DFT results

crystal, symmetry, functional, Ba₄O₃–Sr₄O₃ mixing energy (P4̄3m endmembers as reference) [meV atom⁻¹]
Ba₃SrO₃, R3m, LAK, 6.927